- HfO₂ (P2₁/c), baddeleyite lattice, a < b < c, β = 100°, stretched along [001], other σij = 0: r²SCAN length of the most stretched Hf–O bond at 0% tensile strain 2.239 Å, length of the most stretched Hf–O bond at 1% tensile strain 2.253 Å, length of the most stretched Hf–O bond at 2.5% tensile strain 2.275 Å, length of the most stretched Hf–O bond at 5% tensile strain 2.326 Å, length of the most stretched Hf–O bond at 6.2% tensile strain 2.363 Å, length of the most stretched Hf–O bond at 7.2% tensile strain 2.421 Å